DFT results

- gaseous CF2BrCF2Br, name: 1,2-dibromotetrafluoroethane: ωB97M-V//ωB97X-D3(BJ) proportion of Br 4p character in the extra electron's orbital in the optimised anion structure 48 %, proportion of C 2p character in the extra electron's orbital in the optimised anion structure 27 %, proportion of F 2p character in the extra electron's orbital in the optimised anion structure 8 %, proportion of C 2s character in the extra electron's orbital in the optimised anion structure 8 %, fraction of the relaxed anion's excess-electron orbital outside the occupied free-atom shells 6 %, rms radius of the added electron's orbital at the anion equilibrium geometry 2.3 Å
- gaseous GeBr2I, name: dibromoiodogermyl radical: ωB97M-V//ωB97X-D3(BJ) proportion of Br 4p character in the extra electron's orbital in the optimised anion structure 31 %, proportion of I 5p character in the extra electron's orbital in the optimised anion structure 28 %, proportion of Ge 4s character in the extra electron's orbital in the optimised anion structure 20 %, proportion of Ge 4p character in the extra electron's orbital in the optimised anion structure 20 %, rms radius of the added electron's orbital at the anion equilibrium geometry 2.4 Å
- gaseous SiMeBr3, name: tribromo(methyl)silane: ωB97M-V//ωB97X-D3(BJ) proportion of Br 4p character in the extra electron's orbital in the optimised anion structure 42 %, proportion of Si 3s character in the extra electron's orbital in the optimised anion structure 25 %, proportion of Si 3p character in the extra electron's orbital in the optimised anion structure 25 %, rms radius of the added electron's orbital at the anion equilibrium geometry 2.3 Å
- gaseous AsOBr3, name: tribromooxoarsenic: ωB97M-V//ωB97X-D3(BJ) proportion of Br 4p character in the extra electron's orbital in the optimised anion structure 63 %, proportion of As 4s character in the extra electron's orbital in the optimised anion structure 22 %, proportion of O 2p character in the extra electron's orbital in the optimised anion structure 7 %, proportion of As 4p character in the extra electron's orbital in the optimised anion structure 6 %, rms radius of the added electron's orbital at the anion equilibrium geometry 2.5 Å
- gaseous GeFBr2, name: dibromofluorogermyl radical: ωB97M-V//ωB97X-D3(BJ) proportion of Br 4p character in the extra electron's orbital in the optimised anion structure 48 %, proportion of Ge 4s character in the extra electron's orbital in the optimised anion structure 24 %, proportion of Ge 4p character in the extra electron's orbital in the optimised anion structure 20 %, proportion of F 2p character in the extra electron's orbital in the optimised anion structure 6 %, rms radius of the added electron's orbital at the anion equilibrium geometry 2.2 Å
- gaseous CFClBr2, name: dibromochlorofluoromethane: ωB97M-V//ωB97X-D3(BJ) proportion of Br 4p character in the extra electron's orbital in the optimised anion structure 46 %, proportion of C 2p character in the extra electron's orbital in the optimised anion structure 22 %, proportion of C 2s character in the extra electron's orbital in the optimised anion structure 16 %, proportion of Cl 3p character in the extra electron's orbital in the optimised anion structure 7 %, fraction of the relaxed anion's excess-electron orbital outside the occupied free-atom shells 4 %, rms radius of the added electron's orbital at the anion equilibrium geometry 2.1 Å
- gaseous InBr2, name: indium dibromide: ωB97M-V//ωB97X-D3(BJ) proportion of Br 4p character in the extra electron's orbital in the optimised anion structure 43 %, proportion of In 5s character in the extra electron's orbital in the optimised anion structure 40 %, proportion of In 5p character in the extra electron's orbital in the optimised anion structure 13 %, rms radius of the added electron's orbital at the anion equilibrium geometry 2.4 Å
- gaseous GeOBr2, name: dibromooxogermanium: ωB97M-V//ωB97X-D3(BJ) proportion of Br 4p character in the extra electron's orbital in the optimised anion structure 31 %, proportion of Ge 4s character in the extra electron's orbital in the optimised anion structure 24 %, proportion of O 2p character in the extra electron's orbital in the optimised anion structure 24 %, proportion of Ge 4p character in the extra electron's orbital in the optimised anion structure 17 %, fraction of the relaxed anion's excess-electron orbital outside the occupied free-atom shells 5 %, rms radius of the added electron's orbital at the anion equilibrium geometry 2.1 Å
- gaseous SnFBr2, name: dibromofluorotin: ωB97M-V//ωB97X-D3(BJ) proportion of Br 4p character in the extra electron's orbital in the optimised anion structure 42 %, proportion of Sn 5s character in the extra electron's orbital in the optimised anion structure 29 %, proportion of Sn 5p character in the extra electron's orbital in the optimised anion structure 20 %, proportion of F 2p character in the extra electron's orbital in the optimised anion structure 6 %, rms radius of the added electron's orbital at the anion equilibrium geometry 2.3 Å
- gaseous GeCl2Br2, name: dibromodichlorogermane: ωB97M-V//ωB97X-D3(BJ) proportion of Br 4p character in the extra electron's orbital in the optimised anion structure 45 %, proportion of Ge 4s character in the extra electron's orbital in the optimised anion structure 30 %, proportion of Cl 3p character in the extra electron's orbital in the optimised anion structure 13 %, proportion of Ge 4p character in the extra electron's orbital in the optimised anion structure 8 %, rms radius of the added electron's orbital at the anion equilibrium geometry 2.5 Å
- gaseous SeO2Br, name: bromodioxoselenium: ωB97M-V//ωB97X-D3(BJ) proportion of Br 4p character in the extra electron's orbital in the optimised anion structure 45 %, proportion of O 2p character in the extra electron's orbital in the optimised anion structure 37 %, proportion of Se 4p character in the extra electron's orbital in the optimised anion structure 8 %, proportion of Se 4s character in the extra electron's orbital in the optimised anion structure 7 %, rms radius of the added electron's orbital at the anion equilibrium geometry 2.1 Å
- gaseous OBr2, name: oxygen dibromide: ωB97M-V//ωB97X-D3(BJ) proportion of Br 4p character in the extra electron's orbital in the optimised anion structure 90 %, proportion of O 2p character in the extra electron's orbital in the optimised anion structure 8 %, rms radius of the added electron's orbital at the anion equilibrium geometry 1.5 Å